DFT results

[DFT (PBEsol)] niobium gallium carbide (Nb6GaC4) in Cmcm: phonon-limited resistivity along the most conductive direction at 300 K = 39.64 μΩ cm, resistivity anisotropy ρ_max/ρ_min = 1.70, electron-phonon resistivity at 77 K in the Ziman approximation = 5.18 μΩ cm, relative temperature coefficient of the electron-phonon resistivity, d(ln ρ)/dT, at 300 K = 0.422 % per K, Drude relaxation time at 300 K = 10.5 fs, ħω_p (PBEsol) = 3.07 eV
[DFT (PBEsol)] ScNi2Si2 in I4/mmm: phonon-limited resistivity along the most conductive direction at 300 K = 10.54 μΩ cm, resistivity anisotropy ρ_max/ρ_min = 1.86, electron-phonon resistivity at 77 K in the Ziman approximation = 1.93 μΩ cm, relative temperature coefficient of the electron-phonon resistivity, d(ln ρ)/dT, at 300 K = 0.386 % per K, Drude relaxation time at 300 K = 12.6 fs, ħω_p (PBEsol) = 5.06 eV